First-principles data

rev-vdW-DF2//r2SCAN+rVV10 gives EtCOOH adsorbed on amorphous HfO2 with 6.7 OH per nm² (associative (non-dissociative) adsorption at 0.84 nm⁻²) (remark: not checked against measurements; one small patch, and a learned potential made the glass) an adsorption energy (negative if bound) of -1.26 eV.

PBE0-D3(BJ)/SMD//B3LYP-D4 gives Zr-O bond breaking by F⁻(aq) in ZrO₂ modeled as a ZrF₃-OZr(OH)₃ cluster (plus 3 explicit H2O, etchant conc. 1 M, route beginning with attachment of the incoming group to the metal) (remark: this method missed its lab check; includes the metal's uptake of water; the metal may hold too few waters; forms with a further bridge, which can be much lower, were left out) a reactant-complex free energy at 25 °C, referenced to the free reactants of -56.8 kJ/mol, a Gibbs free energy of the first transition state (Zr-F bond formation) relative to the separated reactants at 25 °C of -34.3 kJ/mol, a ΔG(separated reactants → intermediate) at 25 °C, with the bond still intact and a new ligand other than water on the metal of -111.4 kJ/mol, a G(TS2) − G(separated reactants) for the Zr–O bond-breaking step at 25 °C of -48.7 kJ/mol and a G(product complex) − G(separated reactants) at 25 °C of -77.1 kJ/mol.

B2GP-PLYP-D3(BJ)//ωB97X-D3(BJ) gives the gas-phase ion-pair formation e⁻ + Si(NSi2H6) → Si⁻ + NSi2H6⁺ (rearranged) + e⁻ (remark: not checked against measurements) a minimum energy thermochemically required for the reaction at 0 K of 9.02 eV.

optB88-vdW//rev-vdW-DF2 gives the reaction Co(acac)2(g) + 2 SiH4(g) → CoSi2(s) + 2 CH2CCHCCH(g) + 3 H2(g) + 4 H2O(g) (acac: acetylacetonate) (remark: this method missed its lab check, putting depositions too far uphill) an electronic energy of reaction of 6.04 eV, a ΔG at 200 °C with each gas at 1 bar of 1.26 eV, a ΔG at 300 °C with each gas at 1 bar of 0.34 eV and a ΔG at 400 °C with each gas at 1 bar of -0.59 eV.

As measured, W (Im-3m) has a mean surface energy of 2.8 J/m² (solid-vapor surface). RPBE on rescaled PBEsol geometries gives the (110) surface of W (Im-3m) (unreconstructed) (remark: not checked against measurements) a surface energy of 3.10 J/m2.

RPBE//rev-vdW-DF2 predicts that H atom transfer from adsorbed CNH to the Si-terminated (112) surface of tetragonal WSi₂, leaving CN* (remark: not checked against measurements; the surface itself rearranges) has a reaction energy relative to isolated adsorbed species, without coadsorbate interactions of -0.70 eV.

LAK on r2SCAN geometries gives an O atom (bonded to 3 In; 3.93 Å from the defect) at interstitial H (charge +1; as a hydroxyl; nearest metals In at 2.7 Å, In at 2.7 Å, In at 2.8 Å, In at 3.0 Å and In at 3.1 Å) in amorphous indium gallium zinc oxide with an atomic ratio of In:Ga:Zn = 4:1:1 (remark: such values missed their lab check; a learned potential made the glass; the structure isn't a minimum in HSE06; includes a lasting rearrangement of the glass) a ¹⁷O quadrupolar coupling constant C_Q of 5.19 MHz.

r²SCAN gives a Ga atom (bonded to 4 O; 3.35 Å from the defect) at interstitial H (charge +1; as a hydroxyl; nearest metals In at 2.4 Å, In at 2.6 Å, Ga at 2.9 Å, Ga at 3.0 Å and Zn at 3.2 Å) in amorphous InGaZnO₄ with a low mass density of 5.24 g cm⁻³ (remark: such values missed their lab check; a learned potential made the glass) a ⁷¹Ga QCC (C_Q) of 13.7 MHz and a η (EFG) of 0.87.